Comparing methods with experiment: cohesive energy

monoclinic WO2 (P21/c)
- calculated, r2SCAN meta-GGA: 6.64 eV/atom
- calculated, RPA, on the r2SCAN structure: 6.44 eV/atom
- calculated, r2SCAN+rVV10: 6.84 eV/atom
- expt.: 6.6854 eV per atom (monoclinic, 0 K)
- expt.: 6.71 eV per atom (heats of formation)
- expt.: 6.63 eV per atom (atomization enthalpy at 298 K, from measured heats, thermochemical cycle)

TlCl3 (C2/m)
- calculated, r2SCAN+rVV10: 2.51 eV/atom
- calculated, r2SCAN meta-GGA: 2.37 eV/atom
- expt.: 2.23 eV per atom (heats of formation)
- expt.: 209 kcal/mol, or 2.27 eV per atom (298 K)

Sc2S3 (Fddd)
- calculated, diffusion Monte Carlo on cohesion (with LDA's fixed nodes): 5.46 eV/atom
- calculated, r2SCAN meta-GGA: 5.58 eV/atom
- calculated, r2SCAN+rVV10: 5.75 eV/atom
- expt.: 5.71 eV per atom (heats of formation)

Sb2O5 (C2/c)
- calculated, diffusion Monte Carlo, on the r2SCAN structure: 4.3 eV/atom
- calculated, DFT (PBE): 4.19 eV/atom
- calculated, diffusion Monte Carlo on cohesion (with LDA's fixed nodes): 4.28 eV/atom
- calculated, r2SCAN meta-GGA: 4.17 eV/atom
- calculated, AFQMC, on the r2SCAN structure: 4.13 eV/atom
- expt.: 4.2 eV per atom